First-principles data

We ran PBEsol on La4HfTi2O12 (R-3) and found that its m_h* (harmonic average over directions) is 1.183 m0 and its mixing energy relative to La4Ti3O12 and La4Hf3O12 in the R-3 structure is 10.81 meV per atom. We ran PET-OMat-S (machine-learned potential) on a neutral Al antisite on the P site in In2Al2PSb3 (Pm) (32-site supercell, all Δμ = 0 relative to the elemental phases) and found that its energy of formation is 1.8 eV. We ran BEEF-vdW on InGaTe3 (Cmc21) and found that its strong optical absorption onset E_onset at 10 μm⁻¹ is 1.376 eV, its power reflection coefficient at 589 nm is 40.96 %, its RI at 589 nm is 3.906, its extinction coefficient at 589 nm is 1.547 and its RI at 193 nm is 1.067. When neutral F in an interstitial position in Cd2HgZnS4 (P1) (32-site supercell, all Δμ = 0 relative to the elemental phases) is calculated with SevenNet-0 (machine-learned potential), the energy of formation is -1.9 eV. When the (100) surface of PrZnSbO (P4/nmm) (8.2 Å film) is calculated with PBEsol, the magnetization M is 0.5 μB/atom. We ran PBEsol on the (001) surface of α-Cu3V2O8 (P-1) (6.1 Å film) and found that its near-Fermi-level density of states (DOS, window half-width ≈ 0.2 eV) is 0.462 states/eV per atom, its spin polarization near the Fermi level is -80.60 % and its largest on-site spin moment is 0.375 μB. When the (100) surface plane of Ti2Ir (I4/mmm) (6.1 Å thick) is calculated with r²SCAN, the avg. NN distance r_NN is 2.552 Å, the film thickness (nucleus to nucleus) is 4.524 Å and the separation of the closest pair of atoms is 2.528 Å. We ran r2SCAN+SOC on Ge substituting for Sn in Hf4NiSn (P4/mcc) (1-in-4 replacement) and found that its near-Fermi-level density of states (DOS, window half-width ≈ 0.4 eV) is 0.948 states/eV per atom. We ran PBEsol on the (110) surface of Pb4SnSSe4 (I4/m) (13.5 Å film) and found that its valence band maximum below the vacuum level is 4.4 eV. When AuSnBi (F-43m) is calculated with PET-OMAD-S (machine-learned potential), the softest optical mode frequency at q = 0 (negative if unstable) is 83.33 cm-1. We ran EAM (force field) on Ag5Cu (P4/mmm) and found that its elastic stiffness coefficient c44 is 49.90 GPa, its Poisson's ratio (Hill) is 0.364, its longitudinal acoustic velocity (polycrystalline average) is 3.886 km s⁻¹, its transverse wave speed c_T in a polycrystalline solid is 1.796 km s⁻¹ and its Debye temperature (elastic) is 237.2 K. When Sn substituting for Al (next to 6 Al, 1 Pt and 7 Rh) in Rh5PtAl6 (C2/m) (1 in 18) is calculated with r²SCAN, the near-Fermi-level density of states (DOS, window half-width ≈ 0.4 eV) is 0.296 states/eV per atom.